Simulation summary

Crystal & Space group & Case & Theory & Remark & Result \\
\hline
hexagonal NbPt3S4Se4 & P-6m2 & - & HSE06+D3(BJ) & - & density of states N(E) averaged over approximately EF ± 0.4 eV 0.430 states/eV per atom \\
tetragonal Ag2Cu2O3 & I4_1/amd & under 3 GPa & GGA-PBEsol & doubtful & density of states N(E) averaged over approximately EF ± 0.4 eV 0.422 states/eV per atom; maximum site-projected spin moment 0.136 Bohr magnetons \\
monoclinic Mn6Fe3Co2Ni & Cm & biaxially strained by +1% in the (001) plane & GGA-PBEsol & - & density of states N(E) averaged over approximately EF ± 0.4 eV 1.346 states/eV per atom; strain energy 3.465 meV per atom; half-trace of the in-plane stress tensor (compression negative) 5.350 GPa \\
hexagonal Zr3InN2 & P6_3/mmc & under 16 GPa & HSE06 & - & density of states N(E) averaged over approximately EF ± 0.4 eV 0.371 states/eV per atom \\
trigonal ordered V3Te0.5Se0.5 & P3 & under 12 GPa & HSE06 & - & density of states N(E) averaged over approximately EF ± 0.4 eV 0.409 states/eV per atom \\
orthorhombic Sr6ZnAl & Cmmm & - & GGA-PBEsol & - & density of states N(E) averaged over approximately EF ± 0.4 eV 0.986 states/eV per atom \\
trigonal NbWSe2Te2 & P3m1 & biaxially strained by -0.5% in the (0001) plane & r2SCAN+rVV10 & doubtful: the average over energy may be far from the value at the Fermi level itself, and can even change the other way & density of states N(E) averaged over approximately EF ± 0.4 eV 0.445 states/eV per atom \\
orthorhombic Fe3Mn2PdNi6 & Pmm2 & - & HSE06 & doubtful: the cell isn't fully relaxed & density of states N(E) averaged over approximately EF ± 0.4 eV 0.293 states/eV per atom; near-EF spin polarization -27.38 %; maximum site-projected spin moment 4.082 Bohr magnetons \\
hexagonal Ba5Ga5Sn & P-6m2 & biaxially strained by -1.2% in the (0001) plane & r²SCAN & - & density of states N(E) averaged over approximately EF ± 0.4 eV 0.375 states/eV per atom; strain energy 2.314 meV per atom; half-trace of the in-plane stress tensor (compression negative) -0.769 GPa \\
tetragonal Pd9AgBi2 & P4/mmm & under 6 GPa & vdW-DF-C09 & - & density of states N(E) averaged over approximately EF ± 0.4 eV 0.628 states/eV per atom \\
tetragonal ordered SrMg0.25Zn0.75 & P4/mmm & - & r2SCAN-L & - & density of states N(E) averaged over approximately EF ± 0.4 eV 0.783 states/eV per atom \\
tetragonal CH4Bi2O & P-42_1m & under 3 GPa & HSE06+D3(BJ) & - & density of states N(E) averaged over approximately EF ± 0.4 eV 0.151 states/eV per atom \\